| Compound | Space group | Method | Remark | Bulk modulus B [GPa] | lab value |
|---|---|---|---|---|---|
| cubic NiO (nickel oxide) | Fm-3m | r2SCAN+rVV10 | not the ground state | 223 | bulk modulus = 205 GPa (bunsenite, single crystal, 298 K, adiabatic) |
| Al4MgZnS8 | F-43m | MACE-MPA-0 (machine-learned potential) | - | 91 | - |